Computed values

| crystal | case | method | remark | result |
|---|---|---|---|---|
| Sn(NMe2)4 adsorbed on bare NiSi(010), in the setting Pnma, whose b is the shortest axis | molecular adsorption, coverage 0.44 nm⁻² | r2SCAN+rVV10 | the thin slab distorts; the surface is metastable, as it has a lower form; at best metastable, as a reacted form is lower in r2SCAN+rVV10 | closest bonding distance of adsorbate Sn to surface Ni 2.90 Å; closest bonding distance of adsorbate Sn to surface Si 2.70 Å; closest bonding distance of adsorbate N to surface Ni 2.01 Å; largest adsorption-induced change in Sn-N bond length 0.335 Å; largest adsorption-induced change in C-N bond length 0.020 Å; largest adsorption-induced change in C-H bond length 0.010 Å |
| the gas-phase dissociative ionization e⁻ + MoCp2(NH2) → MoCp2⁺ + NH2 + 2 e⁻ | - | r2SCAN-D4//ωB97X-D3(BJ) | not checked against measurements | Eth (thermochemical, 0 K) 8.14 eV |